Calculated properties

1. α-quartz silica, (Va$_\text{Si}$ + As$_\text{Si}$) complex, defect charge of -3: DFT-r2SCAN Bader charge of O (one atom 1.1 Å from the defect's centre) -1.61 e, Bader charge of Si (one atom 1.7 Å from the defect's centre) 3.23 e, Bader charge of Si (one atom 1.8 Å from the defect's centre) 3.21 e, Bader charge of O (one atom 1.9 Å from the defect's centre) -1.60 e, Bader charge of O (one atom 2.4 Å from the defect's centre) -1.60 e, Bader charge of O (one atom 2.8 Å from the defect's centre) -1.01 e
2. sapphire (alumina), Ru$_\text{Al}$, charge -1, atom: O with 3 Al at 1.80 to 1.92 Å and 1 Ru at 2.07 Å, 2.1 Å from the defect: DFT-r2SCAN Bader charge of O (ground state) -1.56 e, change in the Bader charge of O (from the perfect crystal) 0.11 e
3. surface-hydroxylated m-HfO$_2$(-111) (2.3 OH_t and 2.3 OH_br per nm²), surface O atom (bonded to 2 Hf, and to Hf of the adsorbate; 0.6 Å below the adsorbate-free surface's top heavy atom) beside the adsorbed product of the step (O)2HfCl2* + H2O → (O)2HfCl(OH)* + HCl (earlier: HfCl4 binds at O-H and loses Cl as HCl, then the grafted group loses Cl as HCl to another O-H), coverage 0.76 × 10¹⁴ cm⁻²: r2SCAN on r2SCAN+rVV10 geometries (remark: the product may have lower forms) Bader charge of O (ground state) -1.26 e, Bader charge of O (with the core hole, counting its charge) -0.76 e
4. InGaZnO4 (P2/m), Sn on Ga's site next to a vacancy of O, Ga and Zn ordered in rows, charge +1, on the O site with 2 Ga at 1.88 to 2.15 Å and 2 Zn at 1.97 Å, atom: O with 1 Ga at 1.86 Å, 2 Zn at 2.01 to 2.02 Å and 1 Sn at 2.25 Å, 2.3 Å from the defect: DFT-r2SCAN Bader charge of O (ground state) -1.30 e, change in the Bader charge of O (from the perfect crystal) 0.00 e
5. zincite (zinc oxide), Pb$_\text{Zn}$, defect charge of 0: DFT-r2SCAN Bader charge of O (mean over 3 atoms 2.3 Å from the defect's centre) -1.26 e, Bader charge of O (one atom 2.4 Å from the defect's centre) -1.27 e, Bader charge of O (one atom 3.3 Å from the defect's centre) -1.28 e, Bader charge of Zn (mean over 9 atoms 3.3 Å from the defect's centre) 1.27 e, Bader charge of Zn (one atom 3.4 Å from the defect's centre) 1.27 e, Bader charge of O (one atom 3.8 Å from the defect's centre) -1.27 e
6. monoclinic zirconia, F$_\text{i}$, defect charge of -1: DFT-r2SCAN Bader charge of O (one atom 2.5 Å from the defect's centre) -1.35 e, Bader charge of O (one atom 2.6 Å from the defect's centre) -1.30 e, Bader charge of O (one atom 2.8 Å from the defect's centre) -1.36 e, Bader charge of Zr (mean over 2 atoms 3.1 Å from the defect's centre) 2.66 e, Bader charge of O (mean over 2 atoms 3.1 Å from the defect's centre) -1.37 e, Bader charge of Zr (one atom 3.3 Å from the defect's centre) 2.65 e
7. clean Mo(110), O atom (in C10H14CuO4; bonded to C, and to 2 Mo of the surface; O-C 1.32 Å, O-surface Mo 2.17 to 2.22 Å) of the adsorbed product of the step Cu(acac)2 → Cu(acac)* + acac*, coverage 0.89 × 10¹⁴ cm⁻²: r2SCAN on r2SCAN+rVV10 geometries (remark: the product may have lower forms) Bader charge of O (ground state) -1.26 e, Bader charge of O (with the core hole, counting its charge) -0.79 e, adsorbate's gain of Bader electrons with the core hole (which overstates the charge transfer) 0.65